First-principles data

amorphous In-Zn-O with In:Zn = 5:1, In atom (bonded to 5 O at 2.03 to 2.29 Å), defect-free, melt-quenched sample 3 / LAK on r2SCAN geometries (remark: such values missed their lab check, which had only other elements; a learned potential made the glass) / QCC C_Q for In-115 -404 MHz
amorphous In-Ga-O with In:Ga = 1:2, O atom (bonded to 1 In and 2 Ga; 3.99 Å from the defect) at an O vacancy (charge +2; the missing O was bonded to 3 Ga; nearest metals Ga at 1.9 Å, Ga at 2.1 Å, Ga at 2.4 Å, Ga at 3.1 Å and In at 3.3 Å) / r2SCAN (remark: not checked against measurements; a learned potential made the glass; without the cell's charged background, about 0.2 eV higher per unit of positive charge; with the core hole its sign may differ) / initial-state contribution to the O 1s binding energy shift from the average over O atoms in the defect-free film 0.13 eV / initial-state oxygen 1s core-electron binding energy minus that of the same atom without the defect -0.04 eV
reaction Ni(CH2CHCH2)(Cp)* → Ni(CH2CHCH)(Cp)* + H* on Ni-terminated δ-Ni2Si(100) (axes b < a < c) precovered with 3.8 Cl per nm², lateral cell area: 1.05 nm² / r2SCAN+rVV10//rev-vdW-DF2 (remark: the same calculation in rev-vdW-DF2 missed its lab check on clean surfaces' barriers; the layer rearranges into a higher form than its reference, and a lower one may exist; the barrier may be too high, as the path starts above the reactants' lowest state) / E<sub>TS</sub> − E<sub>IS</sub>, with the adsorbed reactant as initial state 0.62 eV
orthorhombic Sb2Se3 (space group Pnma), interstitial Mg / HSE06 (remark: the guest may have taken a host atom's site) / minimum Mg–Se interatomic distance in charge state 0 2.49 Å